DFT-HSE06 gives the (010) surface plane of AgPd8Zn2 (space group Immm, No. 71) (10.3 Å film) a theoretical band gap Eg of 0.00 eV. r2SCAN+D3(BJ)-ATM gives a zirconium-on-scandium substitution (site 1 of 3) in ordered Sc0.5Al0.5N (space group P4mm, No. 99) (1 in 12) an energy of substitution of 0.87 eV. OFR2 predicts that C3Hf4N3Nb2 (space group P2/m, No. 10) has a density of states within about 0.4 eV of the Fermi energy of 0.280 states/eV per atom. r2SCAN+rVV10 gives a neutral iron-on-palladium antisite defect in FePd3 (space group P63/mmc, No. 194) (24-atom cell) a density of states within about 0.4 eV of the Fermi energy of 0.633 states/eV per atom, a spin polarization near the Fermi level of -49.41 %, a net μ_spin per cell of 28.75 μ_B and a largest local magnetic moment (spin contribution) of 3.574 μ_B. DFT-PBEsol predicts that Al8C8PbV15 (space group P3m1, No. 156) has a unit-cell edge length a of 5.793 angstrom and a c-axis lattice parameter of 13.37 angstrom. PBEsol+DMFT gives the (001) surface plane of Co2Ir (space group C2/m, No. 12) (11.6 Å film) a maximum PM-phase persistent d-shell moment of 1.036 μ_B, a largest unscreened (instantaneous) d-shell local moment of 1.726 μ_B and a quasiparticle mass renormalisation of 2.245. MACE-MPA-0 (machine-learned potential) predicts that a neutral vacant cobalt site in Co2Si2U (space group Fmmm, No. 69) (30-atom cell, from the pure elements) has a ΔEf of 1.45 eV. PET-OMat-S (machine-learned potential) predicts that Al6Co3Ir3Ta4 (space group Fmm2, No. 42) has a bulk modulus B of 185 GPa.